Computed values

According to CCSD(T)//ωB97X-D3(BJ), the gas-phase oxidative addition CoCp(CO) + HI → CoHCpI(CO) (remark: the same calculation in ωB97M-V missed its lab check on transition metals' reaction enthalpies; a large T1 diagnostic) has an enthalpy of reaction at 298 K of -153.7 kJ mol⁻¹.

At the r²SCAN+rVV10 level, PF<sub>5</sub> adsorbed on hydroxylated α-Al<sub>2</sub>O<sub>3</sub>(0001) with 15.3 × 10¹⁴ bridging OH per cm² (intact molecule, surface coverage 0.73 nm^-2) (remark: at best metastable, as a reacted form is lower in r2SCAN+rVV10; a bond of the surface opens) shows an energy cost of deforming the surface to its adsorbed geometry of 1.26 eV, a deformation energy of the adsorbate of 1.76 eV, an interaction energy (E<sub>int</sub>) of the distorted fragments, adsorbate and surface of -4.29 eV, a ΔE<sub>c</sub>,nl on adsorption (nonlocal dispersion term) of -0.31 eV, a change in vibrational zero-point energy (ZPE) due to adsorption of 0.03 eV and a highest harmonic ν̃ of the adsorbate of 861 cm⁻¹.

At the ωB97X-D3(BJ) level, the gas-phase reaction Ru(C6H6) + Si(NH2)4 → RuH(NHSi(NH2)3)(C6H6) (second reactant: a molecular model of an amino group; surface modeled: silicon nitride) shows an internuclear distance of the reacting H–N bond in the second reactant of 1.01 angstrom and a Mayer's bond order for the reacting hydrogen-nitrogen bond in the second-listed reactant of 0.95.

According to RPBE, Mg on Co's site in hcp Co in P63/mmc has a solute local moment of -0.1 μ_B and a change in total magnetic moment due to the defect of -2.8 μ_B.

According to transition-state theory on rev-vdW-DF2//r²SCAN+rVV10, the reaction Hf(MeCp)2Me2 → Hf(MeCp)2Me* + Me* (Hf(MeCp)2Me2 = dimethylbis(methylcyclopentadienyl)hafnium) on OH-terminated amorphous TiO<sub>2</sub> (4.1 OH nm⁻²) (A = 1.46 nm², P = 10 Pa) (remark: this method missed its lab check on sticking probabilities; a lower path may exist; one patch of a glass that a learned potential made; the saddle may be that of another motion; with estimated vibrations) has a lg(k/s⁻¹) for the reaction starting from the adsorbed state, 250 °C of 5.5.

At the transition-state theory with Eckart tunneling on r²SCAN-D4//ωB97X-D3(BJ) level, the gas-phase reaction MoCp2 + HOSiH2OSiH2OH → MoH(OSiH2OSiH2OH)Cp2 (second reactant: a molecular model of a pair of neighbouring silanols; surface modeled: silica) (remark: not checked against measurements; a proton relay through the neighboring OH wasn't searched, and can be far lower; needs a change of spin, so may be far slower) shows a decadic logarithm of the infinite-pressure rate coefficient in cm³ s⁻¹ molecule⁻¹ for the singlet route at 100 °C of -16.3, a decadic logarithm of the infinite-pressure rate coefficient in cm³ s⁻¹ molecule⁻¹ for the singlet route at 200 °C of -16.6, a decadic logarithm of the infinite-pressure rate coefficient in cm³ s⁻¹ molecule⁻¹ for the singlet route at 300 °C of -16.7 and a decadic logarithm of the infinite-pressure rate coefficient in cm³ s⁻¹ molecule⁻¹ for the singlet route at 400 °C of -16.7.

At the r²SCAN+rVV10 level, the etch step (*N)2SiF2 + H2O(g) → (*N)SiF2(OH) + *NH (H2O breaking the Si-N back bond; once the site has reacted with 1 HF; the site also has a dative bond to *NH2) on β-Si<sub>3</sub>N<sub>4</sub> (0001) slab with 6.0 surface NH<sub>2</sub> and 6.0 surface NH per square nanometer (periodic surface cell, 1.50 nm² in area) (remark: this method missed its lab check on barriers; a higher saddle may lie on the way) shows an E<sub>a</sub> from the adsorbed state of 1.01 eV, a relative energy of the transition state, with the separated reactants as zero of 0.39 eV and a reverse reaction barrier of 1.07 eV.

At the HSE06 on r²SCAN geometries level, an O atom (bonded to 4 Zn; 2.85 Å from the defect) at an O vacancy (charge 0; the missing O was bonded to 1 In and 3 Zn; nearest metals In at 1.7 Å, Zn at 1.8 Å, Zn at 1.9 Å, Zn at 2.3 Å and Zn at 3.4 Å) in amorphous indium-zinc oxide (1:3 In:Zn) (remark: such values missed their lab check; a learned potential made the glass) shows an electric quadrupole coupling constant C_Q of the O-17 nucleus of 2.62 MHz.

According to transition-state theory on r²SCAN+rVV10, the ligand transfer F* + HCl → Cl* + HF, which hands Cl to a top Al atom (originally bonded to 5 F) on alpha-AlF<sub>3</sub>(11-20) (periodic surface cell, 1.39 nm² in area) (remark: this method missed its lab check on barriers; a lower path may exist; the products lie above the transition state) has a lg(k/s⁻¹) at 150 °C, reactant already adsorbed of 8.1, a lg(k/s⁻¹) at 250 °C, reactant already adsorbed of 9.1 and a lg(k/s⁻¹) at 350 °C, reactant already adsorbed of 9.7.

At the ωB97M-V//ωB97X-D3(BJ) level, gaseous SiPhCl (name: chloro(phenyl)silicon) (remark: not checked against measurements) shows an adiabatic electron affinity (AEA) of 1.09 eV.

At the HSE06 on r²SCAN geometries level, an O atom (bonded to 1 In and 2 Ga; 3.44 Å from the defect) at interstitial H (charge -1; as a hydroxyl; nearest metals Ga at 2.5 Å, Ga at 2.6 Å, Zn at 2.6 Å, In at 2.7 Å and Ga at 2.8 Å) in non-crystalline InGaZnO<sub>4</sub> formed by cooling at 270 kelvin per picosecond (remark: such values missed their lab check; a learned potential made the glass; it may ionize in a larger cell; metals trap two of the electrons, and in HSE06 such forms are almost never as stable as charge +1; includes a lasting rearrangement of the glass) shows an electric quadrupole coupling constant C_Q of the O-17 nucleus of 4.82 MHz.

At the harmonic transition-state theory on RPBE//rev-vdW-DF2 level, the dissociation step *CCCCC → *CCC + *C2 on the (111) facet of Al<sub>3</sub>Sc terminated by both Al and Sc (remark: the surface itself rearranges) shows a log10 of the forward rate constant in s⁻¹ at 200 °C of -2.5, a log10 of the forward rate constant in s⁻¹ at 300 °C of 0.2, a log10 of the forward rate constant in s⁻¹ at 400 °C of 2.1 and a log10 of the reverse rate constant in s⁻¹ at 300 °C, per site at unit coverages of 0.7.

At the RPBE//r²SCAN+rVV10 level, the reaction O-H* + HfCl4 → O-HfCl3* + HCl (first ligand exchange) on Si0.5Ge0.5(100), with OH on each dimer's Si and H on its Ge, on alternate sides of the row (slab model with a 1.22 nm² lateral cell) (remark: not checked against measurements; one random arrangement of the alloy) shows an energy of adsorption before reaction, with negative values for bound states of 0.05 eV, a reaction energy ΔE, separated reactants → separated products of 0.06 eV, a reaction energy excluding product desorption (separated reactants to adsorbed products) of 0.09 eV and a desorption energy of the gas-phase product of -0.03 eV.

At the RPBE//r²SCAN+rVV10 level, the reaction Ir* + 2 HCl(g) + 2 PMe3(g) → IrCl2(PMe3)2(g) + H2(g) at the added Ir atom (originally bonded to 3 Ir) on adatom on Ir(111) (periodic surface cell, 1.59 nm² in area) (remark: not checked against measurements; its electronic state is in doubt) shows an overall energy of reaction per atom etched of -2.51 eV.

At the rev-vdW-DF2//r²SCAN+rVV10 level, the reaction Ru(tmm)(CO)3 → Ru(tmm)(CO)2* + CO* (Ru(tmm)(CO)3 = tricarbonyl(trimethylenemethane)ruthenium) at a full inhibitor layer of methanethiol (bound by MeSH → CH3S* + ½ H2; 6.2 per nm²) on pristine TiN(100) (1.78 nm² of surface per supercell) (remark: not checked against measurements; from a constrained structure, not a true saddle) shows a transition-state level, with the zero of energy at the separated reactants of 1.31 eV, an activation barrier relative to the adsorbed state of 1.70 eV and a change in transition-state energy on inhibition, inhibited minus uninhibited, most favourable site on each surface of 1.61 eV.

At the ωB97M-V/SMD//B3LYP-D4 level, the second transition state in the aqueous cleavage of the Si-Si bond of SiH3-SiH3 (a cluster model of silicon) by HF (3 further explicit waters, etchant at 1 mol/L, associative path; at this point: Si-Si breaks and 2 H transfers) shows a WBI(Si–Si_leaving) of 0.28, a central Si atomic charge (IAO) of 0.98 e and an IAO charge q(Si) of the leaving atom of -0.15 e.

According to PW6B95-D3(BJ)//ωB97X-D3(BJ), the initial complex formed between ScBr<sub>3</sub> and HCl in the gas phase before protolytic cleavage to ScBr<sub>2</sub>Cl and HBr (singlet spin state) (remark: not checked against measurements) has an enthalpy change from the free reactants at 298 K of -56.7 kJ mol⁻¹.

According to LAK + Boltzmann transport with a constant relaxation time, B2 PdCu in Pm-3m (r2SCAN structure) (remark: the same calculation in r2SCAN missed its lab check on Hall coefficients for a constant mean free path; the mean Hall coefficient's sign depends on the scattering that is assumed) has an ordinary Hall coefficient for ω<sub>cτ</sub> ≪ 1 at 295 K (R<sub>H</sub> < 0 for electrons) of -1.26 ×10⁻¹⁰ m³/C.

At the r2SCAN meta-GGA level, an O atom (bonded to 3 Ga; 3.11 Å from the defect) at an O vacancy (charge +2; the missing O was bonded to 1 Ga and 2 Zn; nearest metals Ga at 1.9 Å, Zn at 2.9 Å, Ga at 2.9 Å, Zn at 3.0 Å and Zn at 3.1 Å) in amorphous gallium-zinc oxide (2:1 Ga:Zn) (remark: not checked against measurements; a learned potential made the glass; without the cell's charged background, about 0.2 eV higher per unit of positive charge; with the core hole its sign may differ) shows an O 1s binding energy shift without final-state effects, relative to the O average in the defect-free film of -0.16 eV and an initial-state chemical shift of the O 1s XPS binding energy from the same atom's defect-free value of 0.47 eV.

At the scalar-relativistic PBE0 level, a neutral Al atom interacting with a neutral Re atom in vacuum (lowest electronic state found, head-on collision, vs. center-of-mass energy) (remark: not checked against measurements) shows a distance of closest approach at 300 eV of 0.786 angstrom, a distance of closest approach at 1000 eV of 0.555 angstrom and a distance of closest approach at 3000 eV of 0.3858 angstrom.

According to GGA-PBEsol, Ta2Se8I in I422 (r2SCAN structure) (remark: without dispersion, so weakly bound layers or chains may lie too far apart) has a ballistic conductance per unit area across the (001) plane of 0.114 ×10¹⁵ S/m², a ballistic conductance per unit area across the (100) plane of 0.0109 ×10¹⁵ S/m², a ballistic conductance per unit area across the (110) plane of 0.0118 ×10¹⁵ S/m², a ballistic conductance per unit area across the (101) plane of 0.0688 ×10¹⁵ S/m² and a ballistic conductance per unit area across the (111) plane of 0.0538 ×10¹⁵ S/m².

At the CCSD(T)//PBE0-D3(BJ) level, the gas-phase reaction Ta(OEt)5 → Ta(OH)(OEt)4 + C2H4 (remark: not checked against measurements) shows a ΔH‡_298K for a single step of 259.7 kJ mol⁻¹.

At the PBE0-D3(BJ)//ωB97X-D3(BJ) level, gaseous IrCl2Br⁻ (doublet, anion of: bromodichloroiridium) (remark: a ground state's spin is unsure) shows an E<sub>elec</sub>(S = 3/2) − E<sub>elec</sub>(S = 1/2) of 0.11 eV.

At the rev-vdW-DF2 level, CH3OH adsorbed on Al/Ni-terminated NiAl(110) shows a nearest surface Al distance from adsorbate O of 2.03 angstrom, a longest intra-adsorbate C-H bond length of 1.10 angstrom, a C–O bond distance in the adsorbate of 1.46 angstrom and an O–H bond distance in the adsorbate of 0.98 angstrom.

According to RPBE//r²SCAN+rVV10, the reaction 1/2 F2(g) → F(surface) on initially bare Ru(0001), after adsorbing 4.0 F per nm² (0.76 nm² cell) (remark: r2SCAN+rVV10 missed its lab check) has a mean ΔE<sub>rxn</sub> from zero up to this coverage of -2.74 eV and a mean energy of reaction for raising the coverage from 1.3 per nm² to this value of -2.73 eV.

According to LDA on r²SCAN+rVV10 geometries, a free-standing (001) slab of polar orthorhombic (Pca21) ZrO<sub>2</sub> with 6 cation layers (polar axis along c, N substituted for O on the positive face and F for O on the negative face, 1 of each per 27 Å² cell) (remark: not checked against measurements) has a specific surface energy (mean of both faces, relative to the crystal and free HF and NH3 and H2O at 0 K) of 2.25 J m⁻², an energy relative to the bulk monoclinic (P21/c) phase and free HF and NH3 and H2O at 0 K of 664.2 meV per cation, a ΔE<sub>bulk</sub> of the parent phase relative to the m-phase (P21/c) of 40.1 meV per cation and a vacuum level difference between the polar faces (positive minus negative) of 0.41 eV.

At the HSE06-D3(BJ)//r²SCAN+rVV10 with a ωB97M-V cluster correction level, the reaction Si-H* + SiH4 → Si-SiH3* + H2 (ligand exchange on a hydrogen-ended surface) on Si(100)-(2×1) with a monolayer of hydrogen (one H on every dimerized Si) (simulation box cross-sectional area: 1.18 nm2) (remark: not checked against measurements) shows an energy change on reactant adsorption (adsorbed minus separated) of -0.28 eV, an overall reaction energy ΔE (isolated reactants → isolated products) of -0.12 eV, an energy change on going from infinitely separated reactants to surface-bound products, before any desorb of -0.15 eV and an E<sub>des</sub> of the gas-phase product of 0.04 eV.

According to r²SCAN + T-matrix and Boltzmann transport, P on Si's site in 4H-SiC in P63mc (4H polytype, quasi-cubic (k) Si site, charge +1, no free-carrier scattering, 1e20 defects/cm³) (remark: this method missed its lab check on dopants that give free carriers) has a mean inverse phonon lifetime at 2 THz from the defect mass difference alone of 0.00076 ns⁻¹, a mean inverse phonon lifetime at 3 THz from the defect mass difference alone of 0.0041 ns⁻¹, a mean inverse phonon lifetime at 4 THz from the defect mass difference alone of 0.014 ns⁻¹, a mean inverse phonon lifetime at 6 THz from the defect mass difference alone of 0.092 ns⁻¹, a mean inverse phonon lifetime at 8 THz from the defect mass difference alone of 0.63 ns⁻¹ and a mean inverse phonon lifetime at 12 THz from the defect mass difference alone of 2.0 ns⁻¹.

At the GGA-PBEsol level, the vacancy-mediated Zr self-diffusion jump in hexagonal Zr<sub>4</sub>Al<sub>3</sub> in P6/mmm, No. 191 (Zr(2e) → equivalent Zr(2e), d = 2.8 Å, jump vector (0, 0, -0.52) in units of a, b, c) (remark: not checked against measurements; not relaxed in its magnetic state) shows an activation barrier for the jump of 0.30 eV.

According to r²SCAN molecular dynamics, a recoiling C atom in C in Fd-3m (bonded to 4 C, 184-atom cell at 0 K, kicked along [-1 0.19 0], 47° from pointing at a bonded neighbour, on a line that passes 0.7 Å from the C atom 3.5 Å ahead) has a highest kinetic energy reached by any atom except the primary knock-on atom after a recoil of 11.9 eV of 1.3 eV, a highest kinetic energy reached by any atom except the primary knock-on atom after a recoil of 17.2 eV of 2.2 eV, a highest kinetic energy reached by any atom except the primary knock-on atom after a recoil of 20.6 eV of 3.9 eV, a highest kinetic energy reached by any atom except the primary knock-on atom after a recoil of 24.8 eV of 4.1 eV, a highest kinetic energy reached by any atom except the primary knock-on atom after a recoil of 29.7 eV of 4.2 eV and a highest kinetic energy reached by any atom except the primary knock-on atom after a recoil of 32.6 eV of 4.4 eV.

At the RPBE//r²SCAN+rVV10 level, the reaction H2(g) + Br* → H* + HBr(g) (exchange with a surface group; the two bonds swap partners) at a surface Ge atom on bromine-covered germanium (001) 2×1 surface (slab model with a 2.56 nm² lateral cell) (remark: not checked against measurements) shows an energy of adsorption before reaction, with negative values for bound states of 0.02 eV, a reaction energy ΔE, separated reactants → separated products of 0.42 eV, a reaction energy excluding product desorption (separated reactants to adsorbed products) of 0.45 eV and a desorption energy of the gas-phase product of -0.03 eV.

According to HSE06 on r²SCAN geometries, an In atom (bonded to 5 O; 2.63 Å from the defect) at interstitial H (charge +1; as a hydroxyl; nearest metals In at 2.3 Å, Zn at 2.5 Å, In at 2.6 Å, In at 2.6 Å and In at 2.9 Å) in amorphous indium-zinc oxide (1:1 In:Zn) (remark: such values missed their lab check, which had only other elements; a learned potential made the glass) has a ¹¹⁵In C_Q of 270 MHz.